Simulation summary

| Compound | Space group | System | Method | Remark | Result |
|---|---|---|---|---|---|
| LiSiNO | R3m | - | DFT (PBEsol) | - | isotropic shear modulus μ (Hill approximation) 72.55 GPa; Young's modulus E in the Hill approximation 182.1 GPa; elastic stiffness coefficient c11 349.6 GPa; elastic stiffness coefficient c12 97.88 GPa; elastic stiffness coefficient c13 30.37 GPa |
| TaRhCo | P63/mmc | - | DFT (PBEsol) | - | lowest q = 0 optical phonon frequency ν_opt (minus sign if imaginary) 74.48 cm^-1 |
| TiNi2Al9 | P-1 | - | r2SCAN meta-GGA | - | computed band gap 0.00 eV |
| CdSnS2 | C2/m | ε_biax = +2.4% in the (001) plane | DFT (PBEsol) | - | lowest q = 0 optical phonon frequency ν_opt (minus sign if imaginary) 51.31 cm^-1 |
| In4BiSb3 | P-43m | +0.8% uniaxial deformation along [001] | vdW-DF2 | without LO-TO splitting | highest-frequency Γ mode without LO–TO splitting 139 cm^-1 |
| RhPt2Sn | P4/mmm | - | DFT (PBEsol) | - | N(E) within ~0.2 eV of E_F 0.627 states/eV per atom; average band velocity magnitude at E_F 3.067 10⁵ m/s; isotropic shear modulus μ (Hill approximation) 95.41 GPa; Young's modulus E in the Hill approximation 251.9 GPa; elastic stiffness coefficient c11 336.7 GPa; elastic stiffness coefficient c12 189.9 GPa |
| GeSiC | P3m1 | ε = -3% along [0001], all other strain components zero | DFT (PBEsol) | - | N(E) within ~0.2 eV of E_F 0.193 states/eV per atom; strain energy per atom 12.34 meV per atom; σ_uniaxial (tensile > 0) -9.761 GPa |
| SrPb5Te6 | C2/m | - | rev-vdW-DF2 | - | electron band mass 0.16 mₑ |
| Pb2GeSn | Pmm2 | - | rev-vdW-DF2 | - | N(E) within ~0.2 eV of E_F 0.265 states/eV per atom |
| ScTlGeCl6 | P312 | - | CAM-B3LYP | - | computed band gap 7.08 eV |
| Cd5SSe2Te2 | R3m | - | r2SCAN meta-GGA | without LO-TO splitting | highest-frequency Γ mode without LO–TO splitting 212 cm^-1 |
| Ca2MgO3 | P-3m1 | - | rigid-ion Morse (force field) | - | volume 12.2 Å³/atom |